DFT results

MgGeBi2 (P3m1) was studied in r2SCAN+rVV10, where its crystallographic density Dx equals 7.16 g/cc, its energy relative to competing phases equals 113 meV per atom, its atomization energy per atom equals 2.76 eV atom⁻¹ and its D(EF) equals 0.13 per eV per atom.